Calculated properties

| Formula | Space group | System | Functional | Remark | Result |
|---|---|---|---|---|---|
| GaN in the flat-layer P6_3/mmc-type hexagonal structure (planarity imposed), 25% of cation sites occupied by Sc | - | in-plane lattice fixed to that of wurtzite (0001) at -2% biaxial strain, one Ga₃₆Sc₁₂N₄₈ special quasirandom structure | HSE06 on r2SCAN+rVV10 geometries | not checked against measurements | valence band maximum relative to that of the wurtzite film, aligned at the anions 0.56 eV; conduction band minimum relative to that of the wurtzite film, aligned at the anions 0.13 eV |
| shorted ferroelectric capacitor with P4mm PbTiO₃(001) meeting the terminal Rh plane of RhAl(001) at both interfaces | - | 16 cation planes thick, ending in TiO2 below and PbO above, CsCl-type RhAl strained to fit the film, abrupt single-domain model, polarized toward the top interface | HSE06 band edges on the r2SCAN+rVV10 line-up | this method missed its lab check; the electrode is strained by up to 7.8% | EC − EF at the interface that the polarisation points away from 1.45 eV; electron barrier height for polarization directed toward the interface 1.17 eV; EF − EV at the interface that the polarisation points away from 1.48 eV; Φp (P pointing toward the interface) 1.76 eV |
| Sr_i in amorphous Si₃N₄ | - | EF = E_CBM − Eg/2 | PBEsol on r2SCAN geometries | not checked against measurements; a learned potential made the glass; no lower charge was tried; the guest binds to a flaw of the glass in some cells | most stable charge state 0.00 e |
| CaSi₂ | #166 | silicon self-interstitial (Siᵢ) | r2SCAN + transition-state theory with r2SCAN vibrations | this method missed its lab check on diffusion in compounds; the barrier is too low for transition-state theory | log10 of the defect diffusivity in the basal plane in cm²/s at 300 °C -2.9 |
| phi-In₂Ag | #140 | - | DFT (PBEsol) | not checked against measurements | ρ₀λ product along a (constant mean free path approximation) 9.26 ×10⁻¹⁶ Ω m²; ρλ along the c axis at constant λ 9.53 ×10⁻¹⁶ Ω m²; direction-averaged ρ₀λ product (constant mean free path approximation) 9.35 ×10⁻¹⁶ Ω m² |
| gas-phase reaction Zn(vinyl)2 → ZnH(vinyl) + C2H2 | - | - | PBE0-D3(BJ) | not checked against measurements | ΔH‡ (298 K), one step 235.4 kJ mol⁻¹; ΔS‡ (298 K, 1 bar), one step -7 J/(mol K) |
| alpha-Al₂O₃ | - | ruthenium interstitial (Ruᵢ), ground-state configuration in each charge state | HSE06 hybrid DFT | not checked against measurements | lowest principal value of the force dipole tensor at defect charge q = +2, Fermi level at the top of the valence band (positive when it dilates the crystal) 16.2 eV; intermediate principal value of the force dipole tensor (elastic dipole, positive for dilation of the crystal) in the +2 charge state, EF at the valence band top 16.2 eV; largest elastic dipole eigenvalue at charge +2, Fermi energy at the valence-band maximum (positive if the lattice expands) 40.4 eV |
| Al | #225 | cleavage through a sheet of Be on Al sites in the (111) plane, beryllium sheet concentration 3.63/nm², equivalent to 1 in every 4 primitive planar cells, neutral supercell, split at an interlayer distance of 2.30 Å | r2SCAN meta-GGA | not checked against measurements | ideal work of separation to form two relaxed surfaces 1.991 J m⁻² |